First-principles data

formula	symmetry	method	result
Al$_{3}$Ni$_{5}$Ge$_{2}$	#63	r2SCAN	occupation n_4p per Ge atom 3.0; DOS-weighted average of E − E$_{F}$ over occupied Ge 4p states -4.36 eV
CuYKBr$_{6}$	#5	r²SCAN+U+rVV10	occupation n_3p per K atom 6.0; centre of gravity of the occupied K 3p states with respect to the top of the valence band -11.96 eV; occupation n_4d per Y atom 1.7; occupation n_3d per Cu atom 9.4; centre of gravity of the occupied Cu 3d states with respect to the top of the valence band -3.22 eV; occupation n_4p per Br atom 5.5
MoSr$_{3}$O$_{6}$	#12	r2SCAN	occupation n_4d per Mo atom 3.3; centre of gravity of the occupied Mo 4d states with respect to the top of the valence band -3.91 eV; occupation n_2p per O atom 5.1; centre of gravity of the occupied O 2p states with respect to the top of the valence band -1.72 eV
C$_{4}$H$_{3}$NO$_{3}$	#14	r²SCAN+rVV10	occupation n_2p per C atom 2.3; centre of gravity of the occupied C 2p states with respect to the top of the valence band -5.79 eV; occupation n_1s per H atom 0.6; centre of gravity of the occupied H 1s states with respect to the top of the valence band -6.63 eV; occupation n_2p per O atom 4.6; centre of gravity of the occupied O 2p states with respect to the top of the valence band -3.92 eV
Zn$_{3}$YAs$_{3}$	#40	r2SCAN	occupation n_4d per Y atom 2.0; occupation n_3d per Zn atom 10; centre of gravity of the occupied Zn 3d states with respect to the top of the valence band -7.57 eV; occupation n_4s per As atom 1.7; centre of gravity of the occupied As 4s states with respect to the top of the valence band -11.37 eV; occupation n_4p per As atom 4.5
Rh$_{6}$BaGe$_{4}$	#187	r2SCAN	occupation n_4p per Ge atom 2.7; DOS-weighted average of E − E$_{F}$ over occupied Ge 4p states -3.87 eV
Zn$_{5}$RuNi$_{2}$Mg$_{2}$	#127	r2SCAN	occupation n_3d per Ni atom 9.1; DOS-weighted average of E − E$_{F}$ over occupied Ni 3d states -1.89 eV; occupation n_4d per Ru atom 7.9; DOS-weighted average of E − E$_{F}$ over occupied Ru 4d states -2.15 eV; occupation n_3d per Zn atom 10; DOS-weighted average of E − E$_{F}$ over occupied Zn 3d states -7.54 eV
InScCu$_{2}$O$_{4}$	#164	r2SCAN	occupation n_5p per In atom 0.7; centre of gravity of the occupied In 5p states with respect to the top of the valence band -4.88 eV; occupation n_2p per O atom 5.0; centre of gravity of the occupied O 2p states with respect to the top of the valence band -4.27 eV